First-principles data

r²SCAN+U gives Fr2NaNpCl6 (Fm-3m) a site-resolved magnetic moment (Np) of 3.69 Bohr magnetons.